Hf3TiO8 (space group I-42m)
functional: AM05
remark: doubtful: it includes the strain energy of another functional's geometry
energy of mixing ΔE_mix (reference states: HfO2 and TiO2, both in space group P42/nmc): -27.75 meV per atom

ordered Hf0.25Ti0.75O2 (space group No. 121)
functional: PBE+U
remark: doubtful: it includes the strain energy of another functional's geometry
energy of mixing ΔE_mix (reference states: HfO2 and TiO2, both in space group P42/nmc): -11.65 meV per atom

ordered Hf0.5Ti0.5O2 (space group No. 88)
functional: HSEsol
remark: doubtful: it includes the strain energy of another functional's geometry
energy of mixing ΔE_mix (reference states: HfO2 and TiO2, both in space group P42/nmc): -63.22 meV per atom